Calculations on the initial uptake of MoF6 after the inhibitor 3-hexyne (100 Pa; a layer with a one-molecule gap in each cell wherever it stays) on bare W(110) versus amorphous Si3N4 with 4.3 NH2 and 4.3 NH per nm² (precursor at 10 Pa) with transition-state theory on r²SCAN+rVV10 (no better than guessing on published processes) (remark: this method missed its lab check on sticking probabilities; first steps on ideal surfaces, not a film's selectivity; one patch of a glass that a learned potential made; the slab has a lower form; this approach missed its lab check on selectivity; uptake on W(110) may be too high) yield a log10[uptake rate on W(110) / uptake rate on Si3N4] at 250 °C of 0.2, a log10[uptake rate on W(110) / uptake rate on Si3N4] at 400 °C of 1.0 and a log10[uptake rate on W(110) / uptake rate on Si3N4] at 550 °C of 1.7.